First-principles data

Compound & Space group & Method & Result \\
\hline
rhombohedral CdSc₄P₄S & R3m, No. 160 & DFT-PBEsol & lowest optical phonon at the zone centre (negative if imaginary) 25.46 cm⁻¹; mean electronic relative permittivity 8.053; long-wavelength refractive index (mean over directions) 2.838 \\
tetragonal LaNiRuSi₂ & I-4m2, No. 119 & DFT-PBEsol & elastic constant C33 162.0 GPa; elastic constant C44 100.9 GPa; Drude plasma energy (mean over directions) 3.993 eV; Drude plasma energy (in the basal plane) 3.408 eV; Drude plasma energy (along c) 4.961 eV; resistivity times mean free path, ρλ (mean over directions) 14.95 10⁻¹⁶ Ω m² \\